Simulation summary

We ran r2SCAN with semicore states on a Zn atom (bonded to 4 O at 1.91 to 2.10 Å) in a-InGaZnO$_{4}$ (cooling rate 3 K/ps) (melt-quench model no. 5, without defects) (remark: such values missed their lab check; a learned potential made the glass) and found that its ⁶⁷Zn quadrupolar coupling constant C_Q is -26.1 MHz.